First-principles data

According to r²SCAN+rVV10, ScEuCsF7 (Cmcm, No. 63) has a crystallographic density D_x of 4.64 g/cm³, an energy relative to competing phases of 48 meV/atom and a cohesive energy of 5.29 eV/atom.

At the r²SCAN+rVV10 level, VSbP (Pmm2, No. 25) shows a crystallographic density D_x of 6.04 g/cm³, an energy relative to competing phases of 48 meV/atom, a cohesive energy of 4.33 eV/atom and a D(E_F) of 0.29 per eV per atom.

According to r²SCAN+rVV10, MoVScO7 (P21/c, No. 14) has a crystallographic density D_x of 3.32 g/cm³ and a cohesive energy of 6.23 eV/atom.

At the r²SCAN+rVV10 level, AlCaC2 (P1, No. 1) shows a crystallographic density D_x of 2.86 g/cm³, an energy relative to competing phases of 70 meV/atom and a cohesive energy of 5.60 eV/atom.

According to r2SCAN, Al4Fe (Pmmn, No. 59) (NM calculation) has a crystallographic density D_x of 3.63 g/cm³, a cohesive energy of 3.95 eV/atom and a D(E_F) of 0.419 per eV per atom.

According to r2SCAN, IrAuO4 (R-3m, No. 166) has a crystallographic density D_x of 9.63 g/cm³, an energy relative to competing phases of 55 meV/atom, a cohesive energy of 4.13 eV/atom and a D(E_F) of 0.32 per eV per atom.

According to r²SCAN+U, Ag2VO8P2 (P21/c, No. 14) has a crystallographic density D_x of 4.64 g/cm³ and an energy relative to competing phases of 0 meV/atom.

At the r2SCAN level, La3Y2Si5 (C2/m) shows a crystallographic density D_x of 5.01 g/cm³, an energy relative to competing phases of 7 meV/atom, a cohesive energy of 5.18 eV/atom and a D(E_F) of 0.62 per eV per atom.